Computed values

compound	case	theory	remark	mean out-of-plane polar cation-anion offset in the bulk [Å]
ferroelectric o-phase (Pca21) Hf0.5Zr0.5O2 (001) layer between two grounded N-terminated ZrN (111) contacts	8-cation-layer ordered-alloy film, NaCl-type ZrN coherently strained to it, single domain, atomically abrupt interfaces, cubic fluorite as the polarization reference	r2SCAN+rVV10	not checked against measurements	0.29
wurtzite-type Al0.67Sc0.33N(0001) capacitor with Ti-terminated TiN(111) electrodes at zero bias	thickness 8 cation planes, minority-cation zigzag chains, B1 TiN at the film's in-plane lattice, abrupt single-domain model, top electrode's interfacial metal atoms all swapped for Pt, P pointing up, toward the top interface	r2SCAN+rVV10	not checked against measurements	0.50
a shorted capacitor of polar (Pca21) Hf0.5Zr0.5O2 (001) between Ti-ended TiN(111) electrodes	8 cation planes thick, ordered alloy, rock-salt TiN strained to fit the film, single domain, polarization counted from cubic fluorite, with Si in place of all the outermost cations at its top interface, polarized away from the top interface	r2SCAN+rVV10	not checked against measurements; the film became distorted at an interface	0.29